Compound & Space group & Case & Method & Remark & Result \\
\hline
rhombohedral lanthanum aluminium oxide & R$\bar{3}$c & substitutional lead on the aluminum site, dopant: Pb, 25% & r2SCAN+rVV10 & - & net spin magnetization integrated over the cell 1 Bohr magnetons; maximum spin magnetic moment on a single atom 0.279 Bohr magnetons \\
HfGe$_3$O$_8$ & P2/m & neutral oxygen vacancy (site 2 of 4), 48-site supercell & r2SCAN+D3(BJ)-ATM & - & calculated width of the largest electronic gap close to E$_F$ 1.393 eV; calculated E$_{LUMO}$ − E$_{HOMO}$ 1.393 eV \\
Pd$_2$P(311) & Fm$\bar{3}$m & film thickness 8.5 Å & DFT-HSE06 & doubtful: it includes the strain energy of another functional's geometry & surface formation energy 1.0 J m⁻² \\
Pd$_4$P(001) & I4$_1$/a & film thickness 11.1 Å & mBEEF & doubtful: it includes the strain energy of another functional's geometry & surface formation energy 1.3 J m⁻² \\
V$_4$Mo & - & (0001) film, roughly 9 Å in thickness, corresponding to a {111} face of the cubic parent & DFT-PBEsol & - & vacuum work function 3.8 eV \\
Hf3NbN4 & R-3m & - & DFT-PBEsol & doubtful & electronic density of states near the Fermi level (within about 0.4 eV) 0.335 states/eV per atom \\
Zr$_2$Ti$_2$VN$_5$ & R$\bar{3}$m & neutral vanadium vacancy, 40-site supercell, all Δμ = 0 relative to the elemental phases & DFT-PBEsol & doubtful & energy of formation 2.2 eV \\
La$_3$ZnAl$_3$Si$_2$(10$\bar{1}$0) & P$\bar{6}$2m & film thickness 12.5 Å & DFT-r2SCAN & - & vacuum work function 2.4 eV \\
Co$_3$NiSi$_8$ & P4/mmm & substitutional iron on the cobalt site (site 1 of 2), 1 of 12 replaced & DFT-HSE06 & - & electronic density of states near the Fermi level (within about 0.4 eV) 0.231 states/eV per atom \\
Ag$_2$ZnAsSe$_2$S$_2$ & C2 & - & DFT-PBEsol & - & formation enthalpy -0.2 eV per atom \\
TaNbW$_2$ & Fm$\bar{3}$m & neutral tungsten-on-tantalum antisite, 32-site supercell, all Δμ = 0 relative to the elemental phases & SevenNet-0 (machine-learned potential) & - & energy of formation -0.1 eV \\
In$_8$PAs$_6$Sb & Cm & neutral arsenic vacancy (site 4 of 6), 32-site supercell, all Δμ = 0 relative to the elemental phases & rev-vdW-DF2 & doubtful: it includes the strain energy of another functional's geometry & energy of formation 1.7 eV \\